Computed values

* MnPtGa$_4$ [#166]: DFT-r2SCAN ρ 8.46 g/cm^3, cohesive energy (E$_{coh}$) 3.68 eV per atom, DOS at E$_F$ 0.355 per eV per atom
* BiCoMn2O6 [Pbcm]: r²SCAN+U+rVV10 ρ 7.37 g/cm^3, formation energy ΔE$_{cp}$ relative to the most competing phases 63 meV/atom
* CuFeSc$_2$O$_6$ [#55]: r²SCAN+U ρ 4.63 g/cm^3, formation energy ΔE$_{cp}$ relative to the most competing phases 67 meV/atom
* CuMnOSe [#186]: r²SCAN+rVV10 ρ 6.02 g/cm^3, formation energy ΔE$_{cp}$ relative to the most competing phases 202 meV/atom, cohesive energy (E$_{coh}$) 4.21 eV per atom, DOS at E$_F$ 0.20 per eV per atom
* Nb$_2$MoO$_6$ [#13]: r²SCAN+U ρ 5.84 g/cm^3, formation energy ΔE$_{cp}$ relative to the most competing phases 72 meV/atom
* CrCoNiCuH$_4$ [#119]: DFT-r2SCAN ρ 7.19 g/cm^3, formation energy ΔE$_{cp}$ relative to the most competing phases 93 meV/atom, cohesive energy (E$_{coh}$) 3.18 eV per atom, DOS at E$_F$ 0.28 per eV per atom
* ordered Mg$_{0.6}$Zn$_{0.4}$O [#156]: DFT-r2SCAN ρ 4.58 g/cm^3, formation energy ΔE$_{cp}$ relative to the most competing phases 54 meV/atom, cohesive energy (E$_{coh}$) 4.61 eV per atom, DOS at E$_F$ 0.04 per eV per atom
* ThRe3O3 [Cmme]: DFT-r2SCAN ρ 14.32 g/cm^3, formation energy ΔE$_{cp}$ relative to the most competing phases 232 meV/atom, cohesive energy (E$_{coh}$) 7.22 eV per atom, DOS at E$_F$ 0.45 per eV per atom
* Al3NbO6 [Cm], no spin: DFT-r2SCAN ρ 4.43 g/cm^3, cohesive energy (E$_{coh}$) 6.43 eV per atom, DOS at E$_F$ 0.036 per eV per atom
* Zn$_2$GeN$_2$ [#12]: DFT-r2SCAN ρ 6.29 g/cm^3, formation energy ΔE$_{cp}$ relative to the most competing phases 70 meV/atom, cohesive energy (E$_{coh}$) 3.48 eV per atom, DOS at E$_F$ 0.04 per eV per atom
* TiVSb [#164]: DFT-r2SCAN ρ 6.94 g/cm^3, formation energy ΔE$_{cp}$ relative to the most competing phases 107 meV/atom, cohesive energy (E$_{coh}$) 4.30 eV per atom, DOS at E$_F$ 0.59 per eV per atom
* TiCu3P2 [P-3m1]: r²SCAN+rVV10 ρ 6.08 g/cm^3, formation energy ΔE$_{cp}$ relative to the most competing phases 40 meV/atom, cohesive energy (E$_{coh}$) 4.53 eV per atom, DOS at E$_F$ 0.20 per eV per atom
* YScTiO$_5$ [#55]: DFT-r2SCAN ρ 4.51 g/cm^3, cohesive energy (E$_{coh}$) 7.03 eV per atom
* PtP2S6 [C2/m]: rev-vdW-DF2 ρ 3.46 g/cm^3, formation energy ΔE$_{cp}$ relative to the most competing phases 68 meV/atom
* CuHgPCl [#14]: r²SCAN+rVV10 ρ 6.31 g/cm^3, formation energy ΔE$_{cp}$ relative to the most competing phases 65 meV/atom, cohesive energy (E$_{coh}$) 2.81 eV per atom
* RbNdTa2O6 [Pmma]: DFT-r2SCAN ρ 8.72 g/cm^3, formation energy ΔE$_{cp}$ relative to the most competing phases 128 meV/atom, DOS at E$_F$ 0.32 per eV per atom
* CoPt$_2$Te$_4$ [#227]: vdW-DF-cx ρ 9.80 g/cm^3, DOS at E$_F$ 0.51 per eV per atom
* Y$_3$InN$_4$ [#65]: DFT-r2SCAN ρ 6.40 g/cm^3, formation energy ΔE$_{cp}$ relative to the most competing phases 56 meV/atom, cohesive energy (E$_{coh}$) 5.68 eV per atom
* Ni5FeTe4 [Pc]: DFT-r2SCAN ρ 7.68 g/cm^3, formation energy ΔE$_{cp}$ relative to the most competing phases 200 meV/atom, cohesive energy (E$_{coh}$) 3.69 eV per atom, DOS at E$_F$ 0.66 per eV per atom
* Ca$_4$HfSi$_4$O$_{14}$·5H$_2$O [#1]: r²SCAN+rVV10 ρ 3.28 g/cm^3, formation energy ΔE$_{cp}$ relative to the most competing phases 46 meV/atom, cohesive energy (E$_{coh}$) 5.39 eV per atom
* BaMgSn2Se6 [P21/c]: DFT-r2SCAN ρ 4.59 g/cm^3, formation energy ΔE$_{cp}$ relative to the most competing phases 12 meV/atom, cohesive energy (E$_{coh}$) 3.58 eV per atom
* β-platinum(IV) oxide, nonmagnetic calculation: DFT-r2SCAN ρ 11.73 g/cm^3, cohesive energy (E$_{coh}$) 4.41 eV per atom; vs experiment: PtO2 (phase not stated): density = 10200 kg/m³ (298 K)
* GdBiO$_3$ [#11]: DFT-r2SCAN ρ 9.15 g/cm^3, formation energy ΔE$_{cp}$ relative to the most competing phases 46 meV/atom, cohesive energy (E$_{coh}$) 5.45 eV per atom
* BaCoInO$_4$ [#4]: r²SCAN+U ρ 6.25 g/cm^3, formation energy ΔE$_{cp}$ relative to the most competing phases 72 meV/atom